First-principles data

[PBEsol on HSE06 geometries] monoclinic HfO2 (space group P21/c), F on O's site next to Y on Hf's site, charge +1, spin 1/2, on the O site with 3 Hf at a mean 2.08 Å, about C1 symmetry, nucleus: Hf with 7 O at 2.04 to 2.24 Å, 2.15 Å from the atom with the most spin (remark: the isotropic part lacks core polarization): isotropic component of the ¹⁷⁷Hf hyperfine tensor = -11.4 MHz, ¹⁷⁷Hf anisotropic hyperfine parameter b (A∥ = a + 2b) = -0.45 MHz